{"formula": "the reaction Al(CH3)2BrCl* → Al(CH3)BrCl* + CH3* on Al-terminated Al3Ti(110)", "xc": "harmonic transition-state theory on optB88-vdW//rev-vdW-DF2", "remark": "the same calculation in rev-vdW-DF2 missed its lab check on barriers", "log10 k_fwd (s⁻¹) at 200 °C": 1.3, "log10 k_fwd (s⁻¹) at 300 °C": 3.1, "log10 k_fwd (s⁻¹) at 400 °C": 4.4, "log10 of the reverse reaction rate per site in s⁻¹ at unit coverages and 300 °C": 0.5}
{"formula": "AlN(10-10), with one OH on each top Al and one H on each top N", "case": "reaction O-H* + MoO2Cl2 → O-MoO2Cl* + HCl (first ligand exchange), 0.93 nm² cell", "xc": "r2SCAN+rVV10", "ZPE correction to the activation barrier, relative to the adsorbed state [eV]": -0.15, "difference in zero-point energy between the transition state and the separated reactants [eV]": -0.11, "zero-point correction to E_ads before reaction [eV]": 0.04, "difference in zero-point energy between the separated products and the separated reactants (products minus reactants) [eV]": -0.11}
{"formula": "InGaZnO4 in the amorphous state", "case": "In atom (neighbours O at 2.11, 2.11, 2.14, 2.17 and 2.20 Å; nearest metal Ga at 3.07 Å; 4.45 Å from the defect) at an O vacancy (charge +1; the missing O was bonded to 1 In, 1 Ga and 1 Zn; nearest metals Zn at 1.9 Å, Ga at 2.0 Å, In at 2.6 Å, Ga at 2.6 Å and In at 2.9 Å)", "xc": "LAK on r2SCAN geometries", "remark": "a learned potential made the glass; it may ionize in a larger cell; this form is never the stable one in HSE06", "local s spin magnetization inside the PAW sphere [electrons]": 0.003, "p-projected spin density integrated over the atomic PAW sphere [electrons]": 0.002, "on-site d spin population (PAW sphere) [electrons]": 0.001}
{"formula": "nitrogen transfer from adsorbed CH3N to the Si-terminated (10-11) surface of hexagonal MoSi2 to form adsorbed CH3", "xc": "optB88-vdW//rev-vdW-DF2", "remark": "the same calculation in rev-vdW-DF2 missed its lab check", "activation barrier relative to the adsorbed reactant [eV]": 2.13}
{"formula": "Cl-segregated Cu(111)/wz-AlN(000-1) coincidence interface, N-terminated", "case": "solute on an Cu site 1.4 Å from the interface, one per 0.72 nm², 13:9 cell match, 13.9° rotation, AlN strain -2.2% and -2.2%", "xc": "r²SCAN", "remark": "not checked against measurements; an idealized interface, with no sites tried inside the AlN", "ΔE_seg (bulk Cu substitutional reference, negative = exothermic segregation) [eV]": -1.38}
{"formula": "180° domain wall on the (10-10) plane in wurtzite Al0.833Y0.083B0.083N", "case": "zigzag IDB*, single disorder realization, 216 sites", "xc": "r2SCAN+rVV10", "remark": "not checked against measurements; the walls aren't all flat", "domain wall formation energy (DWE) [mJ/m²]": 230, "mean domain-wall motion barrier (rigid planar wall, one step) [mJ/m²]": 544}
{"formula": "isolated Mo adatom on Mo(110) with in-surface Bi at a concentration of 1/4 ML", "xc": "r2SCAN+rVV10", "remark": "this method missed its lab check on metal adatoms; the added element's arrangement is assumed; one such structure, met by chance", "adsorption energy relative to the gas-phase atom after incorporation into or restructuring of the surface [eV]": -6.815}
{"formula": "diamond cubic Si", "case": "Ga–Ga complex (Ga_Si–Ga_Si), charge -1, spin 1/2, about D3d symmetry, nucleus: Si with 4 Si at 2.34 to 2.36 Å, 3.88 Å from the atom with the most spin, mean of 12 alike", "xc": "r2SCAN on HSE06 geometries", "remark": "the isotropic part lacks core polarization", "A_iso(²⁹Si) [MHz]": 0.72, "silicon-29 dipolar hyperfine coupling constant (A∥ − A_iso)/2 [MHz]": 0.18}
{"formula": "Al3Ta", "sg": "I4/mmm", "case": "Al on Ta's site, D022 structure", "xc": "RPBE + defect scattering theory", "remark": "not checked against measurements; only the initial slope, as a whole at.% may add far less; may not be converged with the cell's size; spin-orbit coupling would change it", "isotropic average of the dilute-limit defect resistivity per at.% [μΩ cm per at.%]": 153}
{"formula": "gas-phase electron-impact dissociative ionization Hf(O)H2 + e⁻ → O⁺ + HfH2 + 2e⁻", "xc": "r2SCAN-D4//ωB97X-D3(BJ)", "remark": "not checked against measurements", "reaction threshold energy from thermochemistry at 0 K [eV]": 21.70}
{"formula": "gaseous TiCl3(NSi2H6)⁻", "case": "doublet, anion of: trichloro(disilylamido)titanium", "xc": "ωB97X-D3(BJ)", "Ti–Cl distance (center to ligand) [Å]": 2.292, "titanium–nitrogen distance [Å]": 1.955, "minimum Cl-Ti-Cl angle [deg]": 108, "widest Cl–Ti–Cl angle [deg]": 117, "smallest Cl–Ti–N bond angle [deg]": 105, "maximum Cl–Ti–N valence angle [deg]": 110}
{"formula": "amorphous InGaZnO_x (In/Ga/Zn molar ratio 10/1/1)", "case": "In atom (bonded to 5 O at 2.05 to 2.29 Å), quenched structure 1, no defects", "xc": "r2SCAN with semicore states", "remark": "such values missed their lab check, which had only other elements; a learned potential made the glass", "nuclear quadrupole interaction constant C_Q(¹¹⁵In) [MHz]": 202}